First-principles data

Formula & Symmetry & Method & States at the Fermi level [per eV per atom] \\
\hline
tetragonal Pd3IrY2Ge4 & P4mm, tetragonal & DFT-r2SCAN & 0.48 \\
rhombohedral Sc8AsP3Te3 & R-3m, rhombohedral & DFT-r2SCAN & 0.50 \\